DFT results

hexagonal Ni₂AsBi (#187), lead at the bismuth position, on 1 of 8 sublattice sites
functional: GGA-PBEsol
DOS within ~0.4 eV of E_F: 0.597 states/eV per atom